Calculated properties

An F atom (in F3S, which has no bond to the surface; bonded to S; F-S 1.53 Å) of reacted SF6 (split into F3S (with no bond to the surface), 2 × F (on In) and F (on P)) on bare InP(110) surface (coverage 0.68 per nm²) was studied in PBEsol ΔSCF on r2SCAN+rVV10 geometries (remark: its lab check passed, but had no case like this; other products may be lower; less sure, as electrons probably drifted into a level that the hole pulls down; a charge-transfer final state, so the main line may lie higher), where its F 1s core ionization energy (relative to the vacuum level of the surface with no adsorbate, calibrated using one experimental peak) equals 693.03 eV.